Computed values

KN₃ (P4/mmm)
functional: LDA
enthalpy of formation: -0.4 eV per atom
observed: KN3 (I4/mcm): formation enthalpy = -1.4 kJ/mol (298 K)